Within r2SCAN, CoNi$_{4}$Cu$_{11}$ in P4/mmm is found to have an energy of formation of 0.01 eV per atom.

BeAl2Si34C36 in Cm was studied in r2SCAN, where its volume equals 10.3 Å³ per atom.

Within r²SCAN+rVV10, MgAl$_{2}$Te$_{2}$S$_{2}$ in R$\bar{3}$m is found to have an energy of formation of -1.04 eV per atom.

Li$_{3}$Cd$_{2}$SbO$_{6}$ in C2/m was studied in r2SCAN, where its energy above competing phases equals 26 meV/atom.

Within r2SCAN, LaSiO$_{3}$ in P2$_{1}$/c is found to have a volume of 17.7 Å³ per atom.

orthorhombic Ca2AgN in No. 63 was studied in r2SCAN, where its net moment equals 0.00 μB per atom.

Ni2B in Fddd was studied in r2SCAN, where its density equals 8.31 g/cm³, its cohesive energy equals 5.43 eV/atom and its states at Fermi level equals 0.621 per eV per atom. As measured, Ni2B (CuAl2 type, I4/mcm) has a density of 7.9 g/cm³.

the Cs$_{10}$Mg$_{7}$Zn$_{3}$As$_{10}$(210) surface in Pmm2 was studied in band alignment in G0W0 (on r²SCAN's bands), where its ionisation energy by G0W0 equals 4.03 eV and its electron affinity by G0W0 at the most stable face equals 2.45 eV.

BaLa$_{9}$Al$_{2}$N$_{8}$ in P4mm was studied in r2SCAN, where its energy of formation equals -1.27 eV per atom.

Within r²SCAN+rVV10, BaThSbS in R3m is found to have an energy of formation of -1.68 eV per atom.

CoGaAl$_{2}$O$_{6}$ in Cm was studied in r2SCAN, where its net moment equals 0.00 μB per atom.

Within r²SCAN+D4, the LaCuI$_{4}$(201) surface in P4/nbm is found to have a surface energy of 0.17 J/m².

A neutral Ti vacancy defect (Vac$_{Ti}$) in K$_{2}$TiCl$_{4}$ in Pbam was studied in r²SCAN+U, where its change of the net moment by a vacancy equals 0.00 μB.

KNa$_{3}$Pb$_{4}$Te$_{2}$Se$_{4}$ in R$\bar{3}$m was studied in r²SCAN+rVV10, where its density equals 5.94 g/cm³, its energy above competing phases equals 61 meV/atom and its cohesive energy equals 3.14 eV/atom.

Cu$_{2}$ThTi$_{2}$O$_{7}$ in Cmcm was studied in HSE06, where its energy of formation equals -2.69 eV per atom.

Within r²SCAN+rVV10, NaBaO(OH) in P21 is found to have a density of 4.36 g/cm³ and a cohesive energy of 4.27 eV/atom.